Ti<sub>2</sub>WMoSe<sub>8</sub> [Imm2], substitutional As on the Se site (AsSe) (site 3 of 4), substituted fraction x = 1/16 / optB88-vdW (remark: doubtful: it includes the strain energy of another functional's geometry) / ΔE<sub>sub</sub> 1.8 eV
Ba<sub>3</sub>Hf<sub>2</sub>ZrO<sub>9</sub> [P-3m1], substitutional Bi on the Hf site (BiHf), substituted fraction x = 1/6 / PET-OMat-S (machine-learned potential) / ΔE<sub>sub</sub> 8.6 eV
L12 Fe<sub>3</sub>Ge, substitutional Bi on the Ge site (BiGe), substituted fraction x = 1/8 / rev-vdW-DF2 (remark: doubtful: it includes the strain energy of another functional's geometry) / ΔE<sub>sub</sub> 2.7 eV
ZrNb<sub>3</sub>V<sub>8</sub> [P3m1], substitutional Ta on the vanadium site (Ta<sub>V</sub>) (site 2 of 4), substituted fraction x = 1/24 / DFT-HSE06 / ΔE<sub>sub</sub> 0.2 eV
D019 Ti3Sn [P63/mmc], Ir substituting for Sn, 1 in 6 / DFT-PBEsol / ΔE<sub>sub</sub> 0.3 eV
Bi<sub>2</sub>Si<sub>3</sub>O<sub>9</sub> [P6<sub>3</sub>/m], substitutional Rh on the Bi site (RhBi), substituted fraction x = 1/4 / r²SCAN+D3(BJ) / ΔE<sub>sub</sub> 3.8 eV
FeCo<sub>4</sub>Ga<sub>3</sub> [R-3m], substitutional Ir on the Co site (IrCo) (8-fold site), substituted fraction x = 1/16 / DFT-PBEsol / ΔE<sub>sub</sub> 0.1 eV
GaAl<sub>5</sub>As<sub>3</sub>Sb<sub>3</sub> [Pmm2], substitutional Se on the Sb site (SeSb) (site 1 of 3), substituted fraction x = 1/6 / DFT-PBEsol / ΔE<sub>sub</sub> -0.3 eV
dicalcium cuprate [Immm], substitutional Ga on the Cu site (GaCu), substituted fraction x = 1/5 / r²SCAN+SOC (remark: doubtful: it includes the strain energy of another functional's geometry) / ΔE<sub>sub</sub> -0.9 eV
Mg<sub>2</sub>PN<sub>3</sub> [Cmc2<sub>1</sub>], substitutional Pb on the P site (PbP), substituted fraction x = 1/8 / PET-OMat-S (machine-learned potential) / ΔE<sub>sub</sub> 7.2 eV
face-centered cubic gold, substitutional In (InAu), substituted fraction x = 1/27 / DFT-HSE06 (remark: doubtful) / ΔE<sub>sub</sub> -1.0 eV
Mg<sub>2</sub>RuIn [P6<sub>3</sub>/mmc], substitutional Pb on the In site (PbIn), substituted fraction x = 1/8 / MS-B86bl (remark: doubtful: it includes the strain energy of another functional's geometry) / ΔE<sub>sub</sub> 0.3 eV
Ta5Al3 [Cmmm], In substituting for Al (next to 4 Al and 8 Ta), 1 in 12 / DFT-r2SCAN / ΔE<sub>sub</sub> 0.9 eV
CdHg<sub>5</sub>SeTe<sub>5</sub> [P1], substitutional Cl on the Te site (ClTe) (site 1 of 5), substituted fraction x = 1/10 / optB88-vdW / ΔE<sub>sub</sub> -0.5 eV
phi-AgIn<sub>2</sub> [I4/mcm], substitutional Co on the In site (CoIn), substituted fraction x = 1/16 / DFT-r2SCAN / ΔE<sub>sub</sub> 1.6 eV
enargite-type copper selenophosphate, substitutional Fe on the Cu site (FeCu) (site 2 of 2), substituted fraction x = 1/12 / DFT-r2SCAN / ΔE<sub>sub</sub> 0.5 eV
rock salt titanium nitride, substitutional Cr on the Ti site (CrTi), substituted fraction x = 1/16 / r²SCAN+rVV10 / ΔE<sub>sub</sub> 2.5 eV
SrAl<sub>2</sub>Ge<sub>2</sub>O<sub>8</sub> [P-3], substitutional N on the O site (NO) (2-fold site), substituted fraction x = 1/24 / DFT-HSE06 (remark: doubtful: it includes the strain energy of another functional's geometry) / ΔE<sub>sub</sub> 5.3 eV
Sb<sub>2</sub>Se<sub>2</sub>Te [R3m], substitutional Ta on the Sb site (TaSb) (next to 6 Se), substituted fraction x = 1/14 / TM (remark: doubtful: it includes the strain energy of another functional's geometry) / ΔE<sub>sub</sub> 0.1 eV
In<sub>6</sub>PAs<sub>2</sub>Sb<sub>3</sub> [P3m1], substitutional Si on the As site (SiAs) (site 2 of 2), substituted fraction x = 1/6 / DFT-r2SCAN / ΔE<sub>sub</sub> 1.5 eV
Pt<sub>2</sub>Si<sub>3</sub> [P6<sub>3</sub>/mmc], substitutional Re on the Si site (ReSi) (4-fold site), substituted fraction x = 1/18 / DFT-HSE06 (remark: doubtful: it includes the strain energy of another functional's geometry) / ΔE<sub>sub</sub> 3.1 eV
scandium monotelluride [P6<sub>3</sub>/mmc], substitutional Bi on the Sc site (BiSc), substituted fraction x = 1/16 / PET-MAD-S 1.6 (machine-learned potential) / ΔE<sub>sub</sub> 3.5 eV
HfW3N2 [P4mm], O substituting for N (next to 4 Hf and 2 W), 1 in 8 / DFT-PBEsol / ΔE<sub>sub</sub> -1.2 eV
CaPd<sub>3</sub>Au<sub>2</sub> [P6/mmm], substitutional Sr on the Ca site (SrCa), substituted fraction x = 1/6 / r²SCAN+SOC (remark: doubtful: it includes the strain energy of another functional's geometry) / ΔE<sub>sub</sub> -0.2 eV